DFT results

Na₂ZrSO₆ in R-3 by PBEsol (remark: doubtful) => transverse speed of sound in a polycrystal 4.325 km/s, elastic Debye temperature 662.9 K
Mg₃SnSi₂O₈ in C2/m, +2% biaxial strain parallel to (100), zero out-of-plane strain by HSE06 => mean distance to the nearest neighbour 1.791 Å, shortest distance from O to its first shell of neighbours 1.634 Å, longest distance from O to its first shell of neighbours 1.668 Å
PdNiSi in P4/nmm by optB88-vdW => density of states within about 0.2 eV of the Fermi level 0.140 states/eV per atom
ScRh₄In₃ in Pmmm, +3% axial strain in the [010] direction by CHGNet 0.3.0 (machine-learned potential) => energy relative to the unstrained cell 2.478 meV/atom, uniaxial stress, positive in tension 1.566 GPa
Rh2NiCuAl4 in Amm2 by r²SCAN => volume 12.8 Å³ per atom
ScPd₂Ga₄ in R-3m, -2% axial strain in the [11-20] direction by vdW-DF-C09 => theoretical band gap 0.00 eV
Hf4InC2Sb in P-6m2, at 7.5 GPa by TPSS (remark: doubtful: the average over energy may be far from the value at the Fermi level itself, and can even change the other way) => density of states within about 0.2 eV of the Fermi level 0.324 states/eV per atom
A15 V₃Ni, -3% axial strain in the [111] direction by MEAM (force field) => volume 13.1 Å³ per atom
RuAgF6 in P-31c, at 20 GPa by B1WC => theoretical band gap 1.54 eV
C12H4F4Cl2O2 in P-1 by GAM => hole mass (harmonic mean over directions) 2.657 m_e
ZrCuGe in P4/nmm by BLYP => density of states within about 0.2 eV of the Fermi level 0.429 states/eV per atom
MnAu3In in P21/m by r²SCAN => mean distance from the In site to its 12 nearest neighbours 2.963 Å